Simulation summary

According to r2SCAN meta-GGA, the Ba<sub>2</sub>LaFe<sub>3</sub>O<sub>9</sub>(01-12) surface in P-3m1 (terminated by half a plane of O, with BaFeO beneath) has a vacuum work function of 4.44 eV. According to r2SCAN+rVV10, the La<sub>2</sub>Bi(101) surface in I4/mmm (La-terminated, with La and La beneath) has a vacuum work function of 2.97 eV. At the r2SCAN with HSE06 band edges level, N substituting for O (N<sub>O</sub>) in Ca<sub>4</sub>P<sub>6</sub>O<sub>19</sub> in P-1 (Wyckoff position 2i (0.39, 0.73, 0.72), at the chemical potential limit that most favours the defect) shows a formation energy in the +1 charge state with the Fermi level at the valence band maximum of 1.91 eV, a formation energy in the 0 charge state with the Fermi level at the valence band maximum of 2.16 eV and a formation energy in the -1 charge state with the Fermi level at the valence band maximum of 4.07 eV. At the r2SCAN+rVV10 with HSE06 band edges level, a missing Hg atom (v<sub>Hg</sub>) in Mg<sub>2</sub>HgZnSe<sub>4</sub> in I-42m shows a number of unpaired electrons (q = +2) of 0.00, a number of unpaired electrons (q = -1) of 1 and a number of unpaired electrons (q = -2) of 0.00. According to r2SCAN meta-GGA, the barium divanadate(110) surface in C2/m (O-terminated, with O and Ba beneath, from the bulk band edges) has an ionization potential of 6.02 eV. According to r2SCAN meta-GGA, the (112) surface of Ba3Cu2O5 in Immm (ending in BaO over Cu, from the bulk band edges) has an ionization potential of 3.12 eV. According to r2SCAN with HSE06 band edges, a missing O atom (v<sub>O</sub>) in cadmium oxyorthosilicate in P4/nmm (Wyckoff 2c, x = 0.25, y = 0.25, z = 0.89) (remark: further charges may be stable) has a number of unpaired electrons (q = +2) of 0.00, a number of unpaired electrons (q = +1) of 1 and a number of unpaired electrons (q = 0) of 0.00. At the r2SCAN meta-GGA level, the vacancy-H pair (v<sub>Sn</sub>–H<sub>i</sub>) in tetragonal rutile stannic oxide (remark: v_Sn–H_i can rearrange into a lower defect) shows a (3−/2−) CTL above the VBM of 1.29 eV.